Computed values

Q: What does r2SCAN+rVV10 give for rutile TiO2 with 2 Gd_Ti and 1 V_O per 12-f.u. cell (lowest-energy configuration found, relaxed to zero stress, space group P1, parent rutile axes with a ≤ b) (remark: not checked against measurements; the rutile cell is partly reconstructed; the rutile cell can't hold a distortion that may lower it; undoped rutile TiO2 comes out much too soft; includes local shifts around the defects)?
A: The average a-axis polar displacement of titanium atoms is 0.031 Å, the mean Ti polar displacement ⟨ub⟩ is 0.056 Å and the mean polar off-centring of titanium along the c axis is 0.011 Å.